Computed values

According to Boltzmann equation in the hybrid HSE06, with Be's mass set to 65.4, BeGeAs2 (I-42d) (temperature: 300, grain: 20, mass of: Be, mass: 65.4) has an average lattice thermal conductivity at room temperature from the Boltzmann transport equation (HSE06, mass of one element changed) of 40.74 W/mK, a phonon thermal conductivity κph in the best heat-conducting direction at room temperature from HSE06 Boltzmann transport, with the mass of one atomic species altered of 41.06 W/mK, a HSE06 Boltzmann-transport lattice thermal conductivity κl along the poorest-conducting direction at room temperature after mass substitution on one element of 40.09 W/mK, a κph along the most conductive direction divided by κph along the least conductive at room temperature (Peierls–Boltzmann equation, HSE06, one element's mass artificially changed) of 1.02, an average isotopically pure lattice thermal conductivity at room temperature (BTE, HSE06, atomic mass of one element changed) of 41.85 W/mK and a HSE06-BTE average phonon linewidth normalized by frequency at room temperature with mass substitution on one element of 0.34 %.